DFT results

Sc3GaAl2P6 (space group C222) was studied in HSE06 hybrid DFT, where its directionally averaged hole effective mass (harmonic mean) equals 0.499 m₀.
A neutral Ta interstitial in TaNb2MoS8 (space group Cm) (24-atom cell) was studied in rVV10 (remark: doubtful: the cells may differ in a second way, such as a distortion that only some of them made, so their differences needn't come from the stated change), where its D(E) averaged from about 0.4 eV below to about 0.4 eV above EF equals 0.449 states/eV per atom.
SrMg2PtGe (space group I4mm) was studied in SG4, where its average volume per atom equals 22.2 Å^3/atom.
Within r2SCAN+D3(BJ)-ATM, the (112̄0) trigonal LaYCu₂Si₂ surface (space group P3̄m1) (film thickness 8.3 Å) (remark: doubtful: the cells may differ in a second way, such as a distortion that only some of them made, so their differences needn't come from the stated change) is found to have a specific surface energy of 1.69 J m⁻².
Within DFT (PBEsol), a (101) thin film of CaY₄Pt₅ (parent-cubic {510} orientation, thickness of about 10 Å, with replacement of the outermost platinum by nickel) is found to have a work function of 3.62 eV.
The (11-20) surface of CoCuAl3 (space group R3m) (4.1 Å film) was studied in PBEsol+DMFT, where its largest long-lived d-shell local moment in the paramagnetic state equals 1.246 Bohr magnetons, its largest instantaneous d-electron local moment equals 1.698 Bohr magnetons and its ratio of the quasiparticle effective mass to the band mass equals 2.803.
tetragonal TiRh₂Al (space group I4/mmm) was studied in r2SCAN+rVV10, where its heat of formation equals -1.07 eV/atom.
Within DFT (PBEsol), tetragonal La₆ZnIn (space group I4/mmm) is found to have a compression modulus of 35 GPa.
Within OFR2, AlGaB4 (space group Immm) is found to have a D(E) averaged from about 0.4 eV below to about 0.4 eV above EF of 0.133 states/eV per atom.
Within HSE06 hybrid DFT, a neutral In vacancy (site 2 of 2) in monoclinic In₃GaAl₂Sb₆ (space group P2) (24-atom simulation cell, with respect to the elemental phases) (remark: doubtful: it includes the strain energy of another functional's geometry) is found to have a formation enthalpy of 3.09 eV.
Within MS-B86bl, the (112̄0) rhombohedral Mg₄RhPd₂Au surface (space group R3̄m) (film thickness 11.1 Å) is found to have a computed bandgap of 0.00 eV.
Within DFT (PBEsol), trigonal CsZnInCl₆ (space group P312) (remark: doubtful) is found to have a directionally averaged hole effective mass (harmonic mean) of 2.976 m₀.